{"compound": "KTl2BSe3", "space_group": "P2_1/m", "method": "r2SCAN+rVV10", "K 3p electron count per atom (filled states)": 6.0, "barycentre of the filled part of the K 3p band referenced to the valence band edge Ev [eV]": -14.16, "Tl 6s electron count per atom (filled states)": 1.8, "barycentre of the filled part of the Tl 6s band referenced to the valence band edge Ev [eV]": -4.82, "Tl 6p electron count per atom (filled states)": 1.0, "B 2p electron count per atom (filled states)": 2.3}
{"compound": "Bi4As2Se3", "space_group": "P-3m1", "method": "r2SCAN+rVV10", "energy separation ΔE to the next valence band [eV]": 0.19}